Computed values

When a Zn atom (bonded to 4 O; to 3 O without the defect; 2.63 Å from the defect) at interstitial H (charge -1; as a hydroxyl; nearest metals Zn at 2.5 Å, Zn at 2.6 Å, Zn at 2.7 Å, Ga at 2.8 Å and Ga at 2.8 Å) in In-Ga-Zn oxide (amorphous, 1:3:6 metal atomic ratio) is calculated with r2SCAN meta-GGA (remark: such values missed their lab check; a learned potential made the glass; metals trap two of the electrons, and in HSE06 such forms are almost never as stable as charge +1), the ⁶⁷Zn quadrupolar coupling constant C_Q is 28.0 MHz and the EFG tensor asymmetry is 0.44.
We ran optB88-vdW//r2SCAN+rVV10 on the reaction RuCp2 → C10H9Ru* + H* (by C-H scission, with the H going to the surface's N; RuCp2 = bis(cyclopentadienyl)ruthenium) at a full inhibitor layer of aniline (bound by aniline → C6H6N* + ½ H2; 4.5 per nm²), less one molecule per cell, on clean TiN(100) (1.78 nm² surface unit cell) (remark: not checked against measurements) and found that its ETS − E(separated reactants) is 1.09 eV, its Ea from the adsorbed state is 2.60 eV, its ΔETS, inhibited minus uninhibited surface, each at its best site is 0.79 eV and its ΔEr for forming the adsorbed products from the non-interacting reactants is 0.95 eV.
We ran HSE06 hybrid DFT on interstitial fluorine complexed with a nitrogen dopant on an oxygen site in monoclinic HfO2 (charge -1, spin 1/2, on the O site with 3 Hf at a mean 2.08 Å, about C1 symmetry, nucleus: Hf with 6 O at 2.07 to 2.31 Å, 1 N at 2.10 Å and 1 F at 2.25 Å, 2.1 Å from the atom with the most spin) (remark: this charge is never the stable one) and found that its atomic spin population (Voronoi partitioning) is 0.005 electrons, its local p-channel spin population (PAW-sphere projection) is 0.001 electrons and its integrated d spin density inside the atomic PAW sphere is 0.004 electrons.
We ran r2SCAN on r2SCAN+rVV10 geometries on the adsorbed product of the step O-H* + Ti(OiPr)4 → O-Ti(OiPr)3* + iPrOH on hydroxylated (001) face of anatase-phase TiO2 bearing 4.7 terminal OH groups per square nanometer (surface coverage 0.78 nm⁻²) (remark: the real surface's full reconstruction is left out; the product may have lower forms) and found that its E_vac(with adsorbate) − E_vac(without adsorbate) is -0.51 eV.
We ran r2SCAN meta-GGA on wurtzite AlN with Be on 4.17% of the cation sites and Si on 4.17% of the cation sites (stress-free, one quasi-random Al44Be2Si2N48 cell, single domain) (remark: not checked against measurements) and found that its stiffness tensor element c11 is 408 GPa, its stiffness tensor element c12 is 137 GPa, its stiffness tensor element c13 is 104 GPa, its stiffness tensor element c33 is 386 GPa and its stiffness tensor element c44 is 124 GPa.
When Te on Si's site next to a vacancy of Si in diamond cubic Si in Fd-3m (charge +1, spin 1/2, about Cs symmetry, nucleus: Si with 3 Si at 2.35 to 2.48 Å, 3.7 Å from the atom with the most spin, mean of 2 alike) is calculated with r2SCAN on HSE06 geometries, the atomic spin population (Voronoi partitioning) is 0.025 electrons.
We ran HSE06 on r2SCAN geometries on an O atom (bonded to 4 In at 2.12 to 2.25 Å) in In-Ga-Zn oxide (amorphous, 3:1:1 metal atomic ratio) (non-defective cell, melt-quench realization 3) (remark: such values missed their lab check; a learned potential made the glass) and found that its oxygen-17 quadrupolar coupling C_Q is -2.01 MHz.
When an In atom (bonded to 5 O; 3.63 Å from the defect) at interstitial H (charge +1; as a hydroxyl; nearest metals Ga at 2.4 Å, In at 2.7 Å, Ga at 2.8 Å, Ga at 3.0 Å and In at 3.2 Å) in In-Ga-O in the amorphous phase (In:Ga at. ratio 2:1) is calculated with r2SCAN meta-GGA (remark: not checked against measurements; a learned potential made the glass; without the cell's charged background, about 0.2 eV higher per unit of positive charge; with the core hole its sign may differ), the In 1s XPS binding energy shift (initial-state approximation) referenced to the mean of all In sites in the defect-free film is 0.26 eV and the ΔEB(In 1s, initial state) with respect to the same site in the defect-free cell is 0.02 eV.
We ran DFT-LDA on HfO2:(Gd,F) in the polar Pca2₁ phase, 3.12% cation-site Gd and 1.56% anion-site F (fully relaxed, one Hf31GdO63F special quasirandom structure (SQS), single-domain, x_1 along the long axis and x_3 along P, with P referenced to fluorite) (remark: not checked against measurements) and found that its d33 piezoelectric coefficient is -2.6 pm/V, its d31 piezoelectric coefficient is -1.4 pm/V, its d32 piezoelectric coefficient is -1.8 pm/V, its d15 piezoelectric coefficient is -1.6 pm/V, its d24 piezoelectric coefficient is 7.5 pm/V and its d33,f (clamped film, along c) is -3.70 pm/V.
When CHNH* -> HCN* + H* on δ-Ni2Si(100) with Ni termination, in the b < a < c setting is calculated with RPBE//rev-vdW-DF2 (remark: not checked against measurements), the surface reaction energy ΔE, each adsorbate in its own cell is 0.46 eV.
We ran r2SCAN meta-GGA on a Zn atom (bonded to 4 O; to 5 O without the defect; 2.07 Å from the defect) at an O vacancy (charge 0; the missing O was bonded to 1 In and 3 Zn; nearest metals Zn at 1.7 Å, In at 1.9 Å, Zn at 2.1 Å, Zn at 2.4 Å and Zn at 3.2 Å) in amorphous In-Zn oxide (In:Zn = 1:3) (remark: not checked against measurements; a learned potential made the glass; it may ionize in a larger cell; with the core hole its sign may differ) and found that its Zn 1s XPS binding energy shift (initial-state approximation) referenced to the mean of all Zn sites in the defect-free film is 0.32 eV and its ΔEB(Zn 1s, initial state) with respect to the same site in the defect-free cell is 0.77 eV.
We ran r2SCAN+rVV10 on InMe3 adsorbed on α-cristobalite SiO2(101) with 2.4 OSiMe3 and 2.4 OH per nm² (molecular adsorption, coverage 0.61 nm⁻²) (remark: distant slab atoms move, so it may depend on the cell's size; one of several forms of this termination) and found that its minimum In-O distance between adsorbate In and surface O is 2.42 Å and its largest In-C bond length change upon adsorption is 0.020 Å.
We ran r2SCAN meta-GGA on cleavage fracture on a (111) plane decorated with S_Al substitutional defects in Al in Fm-3m (3.63 S atoms/nm² (1 per 4 primitive surface cells), charge-neutral supercell, cleaved between atomic layers 2.30 Å apart) and found that its cleavage stress σ at an opening of 0.25 Å (unrelaxed) is 6.93 GPa, its cleavage stress σ at an opening of 0.45 Å (unrelaxed) is 8.46 GPa, its cleavage stress σ at an opening of 0.49 Å (unrelaxed) is 8.49 GPa, its cleavage stress σ at an opening of 0.65 Å (unrelaxed) is 8.11 GPa, its cleavage stress σ at an opening of 0.9 Å (unrelaxed) is 6.90 GPa and its cleavage stress σ at an opening of 1.4 Å (unrelaxed) is 4.26 GPa.
We ran HSE06 hybrid DFT on N on Si's site with added H near the interface of pseudomorphic Si0.75Ge0.25 on Si(001) (3.7 angstroms inside the silicon from interface 1) (remark: one site in one model) and found that its total spin magnetisation in charge state 0 is 0.00 μB.
We ran HSE06 hybrid DFT on interstitial hydrogen complexed with interstitial fluorine in baddeleyite (ZrO2) (charge -1, spin 1/2, about C1 symmetry, nucleus: F with 3 Zr at 2.11 to 2.48 Å and 2 O at 2.26 to 2.27 Å, part of the defect, 3.43 Å from the atom with the most spin) (remark: this charge is never the stable one; in a test radical the isotropic part was over 25% off the all-electron value) and found that its principal fluorine-19 hyperfine coupling closest to zero is 2.09 MHz, its ¹⁹F hyperfine A-tensor eigenvalue with the second-largest absolute value is 2.12 MHz, its principal fluorine-19 hyperfine coupling of greatest magnitude is 11.2 MHz and its core-electron contribution A1c to the ¹⁹F Fermi contact term is -1.12 MHz.
We ran r2SCAN+rVV10//rev-vdW-DF2 on the IrSi(011) surface step from IrCl3* + SiH3* to IrCl2* + SiH3Cl* (terminating layer Si, crystal axes b < a < c) (remark: the same calculation in rev-vdW-DF2 missed its lab check; a bond is so stretched that an adsorbate may be little more than its pieces; the path may rise further; the path may not begin at the reactant's pose; only an estimate, as no saddle converged; the top lies below the separated reactants or products) and found that its ΔE‡ from the separately adsorbed reactants is -0.17 eV.
We ran r2SCAN meta-GGA on Al-doped polar orthorhombic HfO2 (Pca2₁) with Al on 6.25% of cation sites, compensating vacancies on 1.56% of O sites, and the dopants filling adjacent cation planes normal to b in turn (Hf30Al2O63 supercell, zero stress) (remark: not checked against measurements) and found that its isotropic aggregate bulk modulus, (KV + KR)/2 is 191 GPa and its modulus of rigidity (Hill average) is 98 GPa.
We ran HSE06 hybrid DFT on In-site W with added H close to the a-Al2O3/a-In3GaZn2O8 interface (a-In3GaZn2O8 side of interface 1, d = 2.5 Å) (remark: one site in one model) and found that its total spin magnetisation in charge state +3 is 1 μB and its largest atomic Hirshfeld spin population, on W, charge state +3 is 0.72 μB.
When gaseous AlH(NMe3) (name: hydrido(trimethylamine)aluminium) is calculated with CCSD(T)//ωB97X-D3(BJ) (remark: not checked against measurements; more diffuse functions might bind the anion more; the ion is at best metastable; a dipole-bound anion wouldn't show in this basis), the AEA to a weakly bound anionic complex of fragments is -0.41 eV.
When the aqueous equilibrium [Au(H2O)2]⁺ + C3H2O4²⁻ ⇌ [Au(C3H3O4)(OH)]⁻ + H2O (ligand, in any protonation state: malonate) is calculated with ωB97M-V/SMD//B3LYP-D4 with 12 explicit outer waters plus a DLPNO-CCSD(T) correction found without them (remark: the same calculation in ωB97M-V/SMD missed its lab check; the method's mean absolute error on like measurements is 2.3 log units), the log10 of the association constant at 25 °C is 4.0.
When the first intermediate in the aqueous cleavage of the Si-C bond of Si(OH)3-C(SiH3)3 (a cluster model of SiC or SiCO) by HF2⁻ (3 further explicit waters, etchant at 1 mol/L, associative path; at this point: adduct) is calculated with ωB97M-V/SMD//B3LYP-D4, the Si-C Wiberg bond order (bond to the leaving group) is 0.67, the IAO-derived charge of the silicon center is 1.82 e, the net atomic charge of the leaving C from IAO population analysis is -1.45 e and the Wiberg bond index of the newly formed Si–F bond is 0.45.
We ran B2GP-PLYP-D3(BJ)//ωB97X-D3(BJ) on dissociative electron capture by gaseous POF2 to give PF2 + O⁻ (remark: not checked against measurements) and found that its thermochemical threshold at 0 K is 3.68 eV.
We ran r2SCAN+rVV10//rev-vdW-DF2 on a cyclopentadienyl (Cp) adlayer on Rh(211) (1.07 nm² surface supercell) (remark: not checked against measurements; the slab's lower magnetic state isn't used) and found that its E_f per adsorbate at 0.9 nm⁻² (average, referenced to CH4(g) and H2(g)) is 3.93 eV, its E_f per adsorbate at 1.9 nm⁻² (average, referenced to CH4(g) and H2(g)) is 3.98 eV, its E_f per adsorbate at 2.8 nm⁻² (average, referenced to CH4(g) and H2(g)) is 4.23 eV and its E_f per adsorbate at 3.7 nm⁻² (average, referenced to CH4(g) and H2(g)) is 4.69 eV.
We ran ωB97X-D3(BJ) on gaseous SnCl4(PMe3)⁻ (doublet, anion of: tetrachloro(trimethylphosphine)tin) and found that its length of the shortest bond between central Sn and ligand Cl is 2.506 Å, its max. central atom-ligand distance d(Sn-Cl) is 2.552 Å, its tin–phosphorus distance is 2.571 Å, its smallest Cl–Sn–Cl bond angle is 89 deg, its θ_max(Cl–Sn–Cl) is 173 deg and its Cl-Sn-P bond angle (min.) is 81 deg.
When the gas-phase dissociative electron attachment e⁻ + ZnCl(NH2) → ZnCl + NH2⁻ is calculated with PBE0-D3(BJ)//ωB97X-D3(BJ) (remark: not checked against measurements), the thermochemical threshold at 0 K is 2.82 eV.
When a Ru atom (in C8H10O2Ru; bonded to 6 C, and to 2 Ru of the surface) of the adsorbed product of the step Ru(dmbd)(CO)3 → Ru(dmbd)(CO)2* + CO* (dmbd = 2,3-dimethylbutadiene) on adsorbate-free Ru(0001) (surface coverage 0.99 nm⁻²) is calculated with PBEsol ΔSCF on r2SCAN+rVV10 geometries (remark: not checked against measurements; the product may have lower forms; less sure for a transition metal in a compound), the core-level Ru 3d5/2 binding-energy shift (relative to Ru bonded to 7 C in gaseous Ru(dmbd)(CO)3, after adding the adsorbate-free surface's work function) is -2.01 eV.
When a nitrogen-on-oxygen antisite defect in Si2N2O in Cmc2_1 (charge +1, spin 1, about Cs symmetry, nucleus: N with 3 Si at 1.70 to 1.74 Å, 2.71 Å from the atom with the most spin, mean of 2 alike) is calculated with HSE06 hybrid DFT (remark: HSE06, which gave the structure, may spread the hole too far), the local p-channel spin population (PAW-sphere projection) is 0.056 electrons.
When the reaction Ru(tmm)(CO)3 → Ru(CO)3* + tmm* (Ru(tmm)(CO)3 = tricarbonyl(trimethylenemethane)ruthenium) at a full inhibitor layer of aniline (bound by aniline → C6H6N* + H*; 4.5 per nm²) on clean TiSi2(001) with the C54 structure (1.57 nm² surface unit cell) is calculated with rev-vdW-DF2//r2SCAN+rVV10 (remark: not checked against measurements; from a constrained structure, not a true saddle; the inhibitors move aside, over an unknown barrier; the slab has a lower form), the ETS − E(separated reactants) is 3.63 eV, the Ea from the adsorbed state is 3.97 eV and the ΔETS, inhibited minus uninhibited surface, each at its best site is 6.08 eV.
When heavily doped SiGe (F-43m) with 0.926% substitution of Si by Al ([Al] = 2.2×10²⁰ cm⁻³) (non-SOC calculation, ordered alloy host at its undoped r2SCAN lattice constants, periodic neutral impurity array) is calculated with TASK on r2SCAN geometries (remark: not checked against measurements), the L-valley energy relative to the conduction band minimum in the undoped host is 0.541 eV and the conduction valley shift (EL − Ec)_doped − (EL − Ec)_undoped is 0.004 eV.
We ran ωB97M-V//ωB97X-D3(BJ) on gaseous HfMe3⁻ (anion of: trimethylhafnium) and found that its multiplicity of the most stable spin state is 1.
When a silicon vacancy complexed with a boron dopant on a silicon site in 4H-SiC (hh configuration (hexagonal Si site + hexagonal Si site), total magnetic moment 1 μB for q = 0 and 0 μB for q = -1) is calculated with HISS (remark: the same atoms are lower as another defect; may be a broken-symmetry spin state; the spin is unsure; this method missed its lab check), the ε(0/-) − Ev is 1.18 eV and the Ec − ε(0/-) is 2.50 eV.
When a single Mo adatom at a close-packed step, with Al in every second site of its edge, of Mo(110) is calculated with r2SCAN+rVV10 (remark: this method missed its lab check on metal adatoms; the slab's magnetism may be an artefact; the added element's arrangement is assumed; one such structure, met by chance), the adsorption energy from the free atom, once it has entered or rearranged the surface is -5.555 eV.